r2SCAN+rVV10 predicts that acetic acid adsorbed on a free monolayer of MoS2, with one top S in 16 missing (adsorbed as the whole molecule, 0.72 per square nanometre) (remark: not checked against measurements) has an E_slab+ads − E_slab − E_ads,free of -0.41 eV.
r2SCAN predicts that an O atom (bonded to 1 In, 1 Ga and 1 Zn at 1.77 to 2.09 Å) in amorphous InGaZnO_x (In/Ga/Zn molar ratio 5/1/3) (non-defective cell, melt-quench realization 2) (remark: such values missed their lab check; a learned potential made the glass) has a ¹⁷O quadrupole coupling constant (C_Q) of 4.65 MHz and a η (EFG) of 0.43.
PBEsol (partly with r2SCAN force constants) + T-matrix and Boltzmann transport predicts that interstitial N in alpha-Al2O3 (space group R-3c) (charge -3, no free-carrier scattering, 1e20 defects/cm³, 300 K, relaxation-time approximation) (remark: the same calculation in r2SCAN missed its lab check on dopants that give free carriers; the defect's scattering is probably a little low) has a phonon frequency f_50 at 50% of the accumulated κph of 3.7 THz and a phonon mean free path at 50% cumulative thermal conductivity of 66 nm.
RPBE predicts that V_Hf on the Hf/Si-terminated (101) surface of CuAl2-type Hf2Si (without reconstruction, thermodynamically most stable termination) (remark: not checked against measurements; this ideal face wouldn't be stable in equilibrium) has a ΔEf^eff vs. stoichiometric bulk at 300 °C of 0.52 eV.
DD-RSH-CAM gives silicon-site gallium in alpha-Si3N4 (space group P31c, No. 159) (6c site, 4-fold coordinated by nitrogen, average site–N distance 1.73 Å) (remark: a lower state may be missing; this method missed its lab check) a (0/−) acceptor level above the valence band of 1.45 eV and a (0/−) acceptor level below the conduction band of 5.80 eV.
LAK on r2SCAN geometries gives an O atom (bonded to 3 In; 2.92 Å from the defect) at interstitial H (charge -1; as H on metal; nearest metals Zn at 1.7 Å, In at 2.1 Å, Ga at 2.2 Å, In at 3.2 Å and In at 3.7 Å) in amorphous In-Ga-Zn oxide (In:Ga:Zn = 4:1:1) (remark: such values missed their lab check; a learned potential made the glass; usually not the lowest form at this charge; includes a lasting rearrangement of the glass) a ¹⁷O quadrupole coupling constant (C_Q) of 2.98 MHz.
RPBE + dilute-defect thermodynamics with r2SCAN vibrations gives a vacancy on the ruthenium sublattice in orthorhombic Ru2Si (space group Pnma, No. 62) (4-fold Wyckoff position with site symmetry .m., lowest-energy such configuration found) (remark: the same calculation in r2SCAN missed its lab check on diffusion in compounds) a lg cd at thermal equilibrium, 400 °C, stoichiometric material, cd per lattice site of -9.9, a log10 of the equilibrium defect site fraction (per lattice site) at 400 °C, 0.2 at.% Ru excess of -11.3 and a log10 of the equilibrium defect site fraction (per lattice site) at 400 °C, 0.2 at.% Si excess of -8.4.
r2SCAN predicts that the intrinsic SF on (111) in cubic ZnS (space group F-43m, No. 216) has an expansion normal to the fault plane of 0.019 Å and a fault-induced potential step ΔV (electron potential energy), crossing towards the cation face of 0.022 eV.
HISS gives Sn on Si's site next to interstitial H in diamond cubic Si (space group Fd-3m) (net spin 0 μB at charge +1 and 1 μB at charge 0, in a metastable form at charge 0) (remark: one charge is never the lowest (negative U); this method missed its lab check) a (+/0) donor level above the valence band of 1.32 eV and a (+/0) donor level below the conduction band of 0.11 eV.
r2SCAN+rVV10 gives one K atom on free-standing monolayer 1T-ZrS2 with two S vacancies, one in each face and as close as they can be (where it lands) (remark: the spin state depends on the k-mesh) a Hirshfeld magnetic moment of K of 0.03 μ_B and a total magnetic moment of 1 μ_B.
r2SCAN+rVV10 gives a free-standing (011) film of 8 cation layers cut from polar orthorhombic (Pca21) HfO2 (polar axis c, with 1 × (3 O replaced by 2 N) on each face per 37 Å² cell) (remark: not checked against measurements; includes the effect of the field from its faces' net charge) a half the slab's total excess 2D stress along the 5.22 Å lattice vector (tensile positive) of -1.49 N/m, an excess in-plane normal force per unit width per face perpendicular to the 5.22 Å cell edge (positive in tension) of 4.19 N/m and an absolute excess shear stress per surface along the 5.22 Å lattice vector of 1.15 N/m.
RPA+rSE@PBEsol//r2SCAN+rVV10 predicts that EtOH adsorbed on dried amorphous SiO2, with strained, exposed Si and 1.4 free OH per nm² (coverage 0.69 per nm², intact) (remark: the same calculation in CCSD(T)-corrected RPA+rSE missed its lab check; one small patch, and a learned potential made the glass; the surface is metastable, as it has a lower form) has an E_slab+ads − E_slab − E_ads,free of -1.44 eV.
r2SCAN predicts that an additional H atom in a-Ti35Al15N50 (in one cell, at the most stable site, with nearby atoms Al 1.72, Al 1.87, Ti 2.24 Å away) (remark: a learned potential made the glass) has a wavenumber of the lowest of three localised hydrogen modes in a rigid host of 928 cm^-1, a ν2 of H (fixed host, ν1 ≤ ν2 ≤ ν3) of 1158 cm^-1 and an ω_max of the three H vibrational modes in the frozen-host approximation of 1499 cm^-1.
PBEsol ΔSCF on r2SCAN+rVV10 geometries predicts that a Si atom (in SiH2; bonded to 2 H, and to 2 Ni of the surface; one of 2 alike) of reacted Si2H6 (split into H4Si2 (on Ni) and 2 × H (on Si)) on bare Pnma-NiSi(010) (shortest cell edge along b) (adsorbed at an areal density of 0.89/nm²) (remark: its lab check passed, but had no case like this; the thin slab distorts; the surface is metastable, as it has a lower form; other products may be lower) has a Si 2p3/2 binding energy (referenced to the Fermi level, calibrated to one measured line) of 99.30 eV and a silicon 2p3/2 core-electron binding energy shift (ΔCEBE) from the same level in the substrate of -0.46 eV.
transition-state theory on r2SCAN+rVV10 predicts that tetrakis(dimethylamido)hafnium adsorbed on a full inhibitor layer of pyridine (bound by pyridine → C5H4N* + ½ H2; 4.7 per nm²), less one molecule per cell, on clean W(110) (1.48 nm² periodic slab, gas held at 10 Pa) (remark: not checked against measurements; with estimated vibrations) has a log₁₀ of the equilibrium fractional surface coverage of the undissociated molecule at 250 °C, reactions excluded of -5.0.
ωB97M-V//PBE0-D3(BJ) predicts that the gas-phase reaction ZrCp(OiPr)3 → ZrCp(OH)(OiPr)2 + propene (remark: not checked against measurements) has a ΔrH(298 K) of 71.0 kJ mol⁻¹, a Gibbs free energy change of the reaction at 298 K and 1 bar of 15 kJ mol⁻¹, a Gibbs free energy change of the reaction at 500 K and 1 bar of -26 kJ mol⁻¹ and a Gibbs free energy change of the reaction at 700 K and 1 bar of -68 kJ mol⁻¹.
HSE06 predicts that a boron interstitial in cristobalite-like GeSe2 (space group I-42d, No. 122) (remark: a lower state may be missing; the guest may have taken a host atom's site; this method missed its lab check) has a most positive thermodynamically stable charge state of 2 e.
r2SCAN gives interstitial H in a stack of amorphous HfO2 sandwiched between TaN(001) electrodes (interface 1, 3.2 Å on the electrode side, density per area 8.0×10¹³ cm⁻²) (remark: one site in one model) a shortest interatomic distance from the H atom to a bonded neighbor, Ta of 1.84 Å and a net atomic charge of H from Bader analysis of -0.56 e.
PBEsol ΔSCF on r2SCAN+rVV10 geometries predicts that a surface O atom (bonded to Ir, and to C and Mo of the adsorbate; 0.9 Å above the adsorbate-free surface's top heavy atom) beside intact adsorbed Mo(CO)6 on Ir(111) with a quarter monolayer of O adsorbed at fcc hollows in a (2×2) pattern (adsorbed at an areal density of 0.98/nm²) (remark: its lab check passed, but had no case like this; partly dissociated, with a bond stretched by over 18%; at best metastable, as a reacted form is lower; a bond of the surface opens) has an O 1s binding energy (referenced to the Fermi level, calibrated to one measured line) of 532.17 eV.
r2SCAN predicts that the recoil ejection of SiF from the surface of Si0.5Ge0.5(100)-(2×1), with one H on each dimer atom, then modified (H replaced by F: 3.3 per nm²) (entire SiF fragment knocked perpendicularly away from the surface, initially held by 3 Si–Ge bonds with its Si atom 1.52 Å lower than the highest atom, lateral cell area 1.22 nm², 0 K) has a mean length of its Si-Ge bonds to the surface (before the kick) of 2.41 Å, a Si-F bond length within the group (before the kick) of 1.62 Å and a net Bader charge on the group before the kick of 0.25 e.
r2SCAN predicts that an O atom (bonded to 1 In and 3 Zn; 3.54 Å from the defect) at an O vacancy holding one H (charge +1; as H on metal; the missing O was bonded to 2 In and 2 Zn; nearest metals Zn at 1.8 Å, Zn at 2.3 Å, In at 2.5 Å, In at 2.6 Å and Zn at 2.8 Å) in amorphous In-Zn oxide (In:Zn = 1:3) (remark: not checked against measurements; a learned potential made the glass; without the cell's charged background, about 0.2 eV higher per unit of positive charge; with the core hole its sign may differ) has an initial-state chemical shift of the O 1s binding energy from its mean in the defect-free film of -0.18 eV and a change in the atom's initial-state O 1s binding energy on introducing the defect of -0.04 eV.
harmonic transition-state theory on optB88-vdW//rev-vdW-DF2 predicts that the reaction Ru(Me-amd)2* → Ru(CH3NC(CH3)NCH2)(Me-amd)* + H* on Al-terminated RuAl(100) (Me-amd: N,N'-dimethylacetamidinate) (remark: the same calculation in rev-vdW-DF2 missed its lab check on barriers; the barrier may be too low, as DFT didn't follow the whole path) has a log10 k_fwd (s⁻¹) at 200 °C of -1.0, a log10 k_fwd (s⁻¹) at 300 °C of 1.3, a log10 k_fwd (s⁻¹) at 400 °C of 2.9 and a log10 of the site-normalized backward rate constant in s⁻¹ at unit coverages, 300 °C of -1.4.
r2SCAN gives H trapped at a vacancy of Mo in Mo2C (space group Pbcn) (H next to 3 Mo and 1 C) a smallest ħω of the three localized H modes in a rigid host lattice of 76 meV, an energy quantum of the second-highest of the three localised hydrogen vibrations with the host held fixed of 102 meV and a ħω_max of the three H modes (fixed host) of 190 meV.
ωB97M-V without VV10//ωB97X-D3(BJ) gives gaseous BCl2(PH3) (name: dichloro(phosphine)boron) a permanent dipole moment (PDM) of 4.35 D.